DFT results

compound & symmetry & functional & result \\
\hline
CsMoO(P2O7) & P21/c & r2SCAN+U shifted to the HSE06 gap & photon energy hν at the 1 per micron onset of direct absorption 3.26 eV; theoretical absorption threshold measured from the band-gap energy 0.02 eV; photon energy hν at the 10 per micron onset of direct absorption 4.91 eV; linear absorption coefficient (direct transitions, 589 nm) 0.00 per μm; η_max of an ideal 0.5 μm thick solar cell (direct transitions only) 1.3 % \\
Zr6NS & R32 & DFT (r2SCAN) & ħω_p (intraband, unscreened) 1.63 eV; minimum unscreened plasma energy over polarizations 1.45 eV; energy of the lowest plasmon mode 17.62 eV; percentage of solar radiation absorbed by an opaque slab 45 %; daylight transmittance of a 10 nm film 24 %; width of the energy range where the principal components of Re ε differ in sign 0.00 eV \\